Calculated properties

| Compound | Space group | Case | Method | ΔE_Cl* (HSE06+D4) [eV] |
|---|---|---|---|---|
| tetragonal Al5IrSc | P4/mmm | (001) face | the study of adsorption in HSE06+D4 (starting from r2SCAN's structures) | -2.628 |